{"compound": "monolayer HfS2 on a polar monolayer of α-In2Se3-type Ga2S3", "system": "1×1 on 1×1 cells, the polar layer strained to fit, the polar layer's dipole away from HfS2, which lies on its sixfold side", "method": "optB86b-vdW", "remark": "not checked against measurements", "valence band edge of HfS2 relative to the vacuum below the polar layer [eV]": -5.092, "conduction band offset (HfS2's edge minus the polar layer's) [eV]": -0.192, "conduction band edge of HfS2 relative to the vacuum below the polar layer [eV]": -3.964}
{"compound": "H on O's site in a stack of amorphous HfO2 between TaN(001) electrodes with 4.8 more O per nm²", "system": "1.9 Å from the electrode's outer plane at interface 1, at a site bonded to 2 Hf + 1 Ta, 8.0×10¹³ per cm²", "method": "LAK", "remark": "one site in one model; the defect moves or rebonds away from this site; not checked against measurements", "formation energy at the electrode's Fermi level (against H2 molecules and O2 molecules) [eV]": 3.73}
{"compound": "amorphous In-Ga oxide (In:Ga = 1:1)", "system": "O atom (neighbours Ga at 1.89 Å (which has 5 O), Ga at 1.92 Å (4 O), In at 2.26 Å (6 O), In at 2.26 Å (5 O)), defect-free, quenched sample 4, 1 eV broadening, energy scale calibrated to ZnO's measured peak", "method": "r2SCAN with half a core hole", "remark": "not checked against measurements; a learned potential made the glass", "peak cross-section of the O K-edge absorption (1st of 4 peaks) [Mb]": 0.74, "peak cross-section of the O K-edge absorption (2nd of 4 peaks) [Mb]": 0.96, "peak cross-section of the O K-edge absorption (3rd of 4 peaks) [Mb]": 1.15, "peak cross-section of the O K-edge absorption (4th of 4 peaks) [Mb]": 0.93}
{"compound": "amorphous Si3N4 with surface densities of 4.3 NH2 and 4.3 NH per nm²", "system": "reaction MoF6 → MoF5* + F* (opening one of the surface's Si-N bonds), in-plane cell area 1.16 nm²", "method": "rev-vdW-DF2//r2SCAN+rVV10", "remark": "not checked against measurements; its edge-sharing tetrahedra may be unusually reactive; one patch of a glass that a learned potential made; the slab has a lower form", "reaction energy (from the separated reactants to the adsorbed products) [eV]": -1.65}
{"compound": "bare W(110) against β-Si3N4(0001) with OH and NH densities of 6.0 and 6.0 nm⁻²", "system": "initial uptake of tetrakis(dimethylamido)hafnium after the inhibitor (dimethylamino)trimethylsilane (100 Pa; a full layer wherever it stays), precursor partial pressure 10 Pa", "method": "transition-state theory on rev-vdW-DF2//r2SCAN+rVV10 (no better than guessing on published processes)", "remark": "this method missed its lab check on sticking probabilities; first steps on ideal surfaces, not a film's selectivity; the slab has a lower form; this approach missed its lab check on selectivity; uptake on W(110) may be too high; uptake on hydroxylated Si3N4 is rough", "log10 of the uptake rate on W(110) over that on hydroxylated Si3N4 (150 °C)": 4.0, "log10 of the uptake rate on W(110) over that on hydroxylated Si3N4 (250 °C)": 2.5, "log10 of the uptake rate on W(110) over that on hydroxylated Si3N4 (350 °C)": 1.4}
{"compound": "4H-SiC", "system": "Mn-for-Si substitution, 4H polytype, charge +1, spin 1, on the hexagonal site of Si, about C3v symmetry, nucleus: C with 4 Si at 1.88 to 1.89 Å, 4.74 Å from the atom with the most spin, mean of 6 alike", "method": "r2SCAN on HSE06 geometries", "remark": "may be spin-contaminated", "net spin on the atom (in its Voronoi cell) [electrons]": -0.010}
{"compound": "C at the (11-21)[1-100] symmetric tilt grain boundary in hcp Ru", "system": "one solute atom per 0.84 nm²", "method": "RPBE", "remark": "only its sign in r2SCAN was checked against measurements", "Rice-Wang change in the work of separation per solute atom (negative if embrittling) (solute at its most stable site on either fracture surface) [eV]": -1.25}
{"compound": "Pt2Al3", "space_group": "#164", "system": "Pt self-interstitial, in an interstitial hole (non-split), lowest formation energy among the sites found", "method": "PBEsol + dilute-defect thermodynamics with r2SCAN vibrations", "remark": "not checked against measurements", "log10 of the equilibrium concentration per lattice site at 400 °C (stoichiometric crystal)": -8.8, "log10 of the equilibrium concentration per lattice site at 400 °C (0.2 at.% excess Al)": -14.4, "log10 of the equilibrium concentration per lattice site at 400 °C (0.2 at.% excess Pt)": -2.5}
{"compound": "polar orthorhombic HfO2 (space group 29) with cation-site Al at 6.25% and compensating O vacancies on 1.56% of the O sublattice", "system": "σ = 0, one Hf30Al2O63 SQS supercell, coherent polarization reversal with polar/spacer layer exchange", "method": "r2SCAN+rVV10", "remark": "not checked against measurements; another path to the same state is lower", "switching barrier [meV per formula unit]": 75.3}
{"compound": "4H-SiC/SiO2 heterostructure formed on the polar faces", "system": "Si atom (bonded to 1 H at 1.48 Å and 3 C at 1.84 to 1.88 Å; bonded to the added H; 0.9 Å into the 4H-SiC from the interface at the Si face (0001) of 4H-SiC) at interstitial H (charge +1; 0.6 Å into the amorphous SiO2 from the interface at the Si face (0001) of 4H-SiC) in a stack", "method": "PBEsol ΔSCF on HSE06 geometries", "remark": "atoms' shifts narrowly missed their lab check; one small model of the interface; the frozen core made Si's shifts 12% too large in test molecules", "core-level Si 2p binding-energy shift (relative to the same atom without the defect) [eV]": 0.40, "initial-state part of the Si 2p shift (relative to the same atom without the defect) [eV]": 0.21, "final-state (screening) part of the Si 2p shift (relative to the same atom without the defect) [eV]": 0.19}
{"compound": "V_O defect in amorphous In-Ga-Zn oxide, In/Ga/Zn = 2/1/3", "system": "site-averaged (5 sites), O site coordinated by 2 In + 1 Zn", "method": "HSE06", "remark": "a learned potential made the glass; not checked against measurements", "lowest single-hop barrier (charge +2, the vacancy moves) [eV]": 0.46}
{"compound": "amorphous In-Zn oxide (In:Zn = 1:1)", "system": "Zn atom (bonded to 4 O; 3.21 Å from the defect) at interstitial H (charge -1; as H on metal; nearest metals Zn at 1.8 Å, In at 1.9 Å, Zn at 2.0 Å, Zn at 3.0 Å and In at 3.1 Å)", "method": "LAK on r2SCAN geometries", "remark": "such values missed their lab check; a learned potential made the glass; it may ionize in a larger cell; usually not the lowest form at this charge; the sign means little, as η is near 1", "quadrupole coupling C_Q of ⁶⁷Zn [MHz]": 14.9}